DFT results

We ran transition-state theory on r2SCAN+rVV10 on the reaction [C5H6O2]H* + Ru(EtCp)(NC4H4) → [C5H6O2]Ru(NC4H4)* + EtCpH (Ru(EtCp)(NC4H4) = (ethylcyclopentadienyl)(pyrrolyl)ruthenium) at a full inhibitor layer of acetylacetone (enol) (bound by Hacac → C5H7O2* + ½ H2; 2.5 per nm²) on clean ruthenium (0001) surface (at a gas pressure of 10 Pa, in a 1.57 nm² simulation cell) (remark: not checked against measurements; from a constrained structure, not a true saddle; the final products' energy is unknown; with estimated vibrations) and found that its log10(net TOF / s⁻¹) at 150 °C, without competing reactions is -37.1, its log10(net TOF / s⁻¹) at 250 °C, without competing reactions is -30.3 and its log10(net TOF / s⁻¹) at 350 °C, without competing reactions is -25.6.

We ran ωB97M-V//ωB97X-D3(BJ) on the gas-phase dissociation MoFCl⁺ → MoF + Cl⁺ (remark: not checked against measurements) and found that its D(0 K) is 8.33 eV.

We ran RPBE on Zn on a lattice site in hcp cobalt (remark: this method missed its lab check) and found that its formation energy relative to the unstrained crystal at -1.5% hydrostatic volume strain is 42 meV, its formation energy relative to the unstrained crystal at +1.5% hydrostatic volume strain is -42 meV, its change in defect formation energy at -2% biaxial strain in the (001) plane is 67 meV, its change in defect formation energy at +2% biaxial strain in the (001) plane is -85 meV, its change in defect formation energy at -1% strain under uniaxial stress along [100] is 9 meV and its change in defect formation energy at +1% strain under uniaxial stress along [100] is -12 meV.

We ran harmonic transition-state theory on optB88-vdW//rev-vdW-DF2 on transfer of CH2CHCH from adsorbed Co(CH2CHCH) to the Co/Si-terminated CoSi(100) surface, leaving Co* (remark: the same calculation in rev-vdW-DF2 missed its lab check on barriers) and found that its log10 kf(200 °C) in s⁻¹ is -1.7, its log10 kf(300 °C) in s⁻¹ is 0.8, its log10 kf(400 °C) in s⁻¹ is 2.6 and its 300 °C reverse rate constant per site at unit coverages, log10(k/s⁻¹) is 5.8.